When TiV₂Si₆ in C222, #21 is calculated with PBEsol, the E_form is -0.62 eV/atom.